First-principles data

At the PET-OMat-S (machine-learned potential) level, SrHfBiSb5 in P4/mmm shows an enthalpy of formation of -0.2 eV atom⁻¹.

According to PBE, a neutral Zr vacancy defect in TiZr2N3 (titanium zirconium nitride) in P-3m1 (supercell of 24 atoms) has an average displacement of first-nearest-neighbor atoms away from the defect site of 0.075 angstrom and a greatest distance moved by any host atom of 0.126 angstrom.

According to r2SCAN+rVV10, a sheet of HfSSe in P3m1 (4 layers) (remark: doubtful) has a CBM depth below vacuum of 5.1 eV.

At the PBE+D3(BJ) level, a neutral Nb vacancy defect (site 1 of 3) in Nb3TaS4Se4 in P3m1 (36-atom simulation cell, with respect to the elemental phases) shows a defect formation enthalpy ΔHf of 5.5 eV.